HISS predicts that the (11$\bar{2}$0) surface plane of sodium selenide NaSe (P6$_3$/mmc, #194) (9.3 Å slab) has a VBM depth below vacuum of 5.0 eV.
HISS predicts that the Na$_4$OI$_2$(100) surface (I4/mmm, #139) (6.9 Å slab) has a computed electronic band gap of 3.8 eV.